First-principles data

vdW-DF-cx run on Cd2SnGeAs4 (C2) (remark: doubtful: it includes the strain energy of another functional's geometry) finished: energy of mixing from CdSnAs2 and CdGeAs2 in the I-42d structure = 2.488 meV/atom